{"compound": "BaNbO2N", "space_group": "P31", "method": "r2SCAN", "total magnetic moment per atom [μ_B/atom]": 0.00}
{"compound": "Hg3Tl7", "space_group": "P63mc, hexagonal", "method": "r2SCAN", "spin polarization P of the electric current (P < 0 for minority spin) [%]": 0.0}